Computed values

TaPt2B (space group P-3m1) was studied in r2SCAN meta-GGA, where its volume equals 13 Å³/atom.

Within r²SCAN+rVV10, SnZn<sub>3</sub>Se<sub>5</sub> (space group P2<sub>1</sub>) is found to have a density of 5.31 g/cm³, an energy above competing phases of 28 meV/atom and a cohesive energy of 3.12 eV/atom.

MoO<sub>2</sub>F (space group P4/mmm) was studied in r²SCAN+rVV10, where its density equals 4.28 g/cm³, its energy above competing phases equals 102 meV/atom, its cohesive energy equals 5.41 eV/atom and its states at Fermi level equals 0.15 per eV per atom.

pre-perovskite TiPbO<sub>3</sub> was studied in r²SCAN+rVV10, where its bulk modulus equals 73 GPa. In experiments on TiPbO3 (tetragonal perovskite, P4mm), the bulk modulus is 85.7 GPa (X-ray diffraction).